{"formula": "K₂GeClBr₅", "sg": "I4mm, #107", "xc": "PBEsol", "mean atomic volume [Å³ per atom]": 29.6}
{"formula": "Ti₄AlN₃", "sg": "P6₃/mmc, #194", "case": "+3% biaxial strain in the (10-10) plane, other dimensions held", "xc": "r²SCAN", "average nearest-neighbour interatomic distance [Å]": 2.203, "distance from nitrogen to the closest atom in its first coordination shell [Å]": 2.076, "first-shell N bond distance (max.) [Å]": 2.176}
{"formula": "Ga₈N₃Sb₅", "sg": "P3m1, #156", "xc": "PET-OMAD-S (machine-learned potential)", "heat of formation [eV atom⁻¹]": 0.15}
{"formula": "ScPt₆Ag", "sg": "P4/mmm, #123", "case": "+1.6% biaxial strain in the (001) plane", "xc": "r2SCAN+SOC", "mean atomic volume [Å³ per atom]": 15.9}